Calculated properties

At the r2SCAN molecular dynamics level, one impact of a neutral 50 eV Ar atom on Mo(110)-(2×1)-O, 0.5 ML O in threefold hollow sites (normal incidence, impact parameter 0.72 Å to O (1.1 Å above the top) and 0.97 Å to Mo (0.1 Å below the top), slab at 0 K) (remark: one trajectory, not a mean) shows an Ar projectile depth at deepest penetration (from the topmost host atom, positive downward) of -1.08 angstrom, a nearest approach of the impinging particle to any molybdenum atom of 1.52 angstrom, a nearest approach of the impinging particle to any oxygen atom of 1.38 angstrom, a maximum recoil energy of any Mo target atom of 17.11 eV and a maximum recoil energy of any O target atom of 8.83 eV.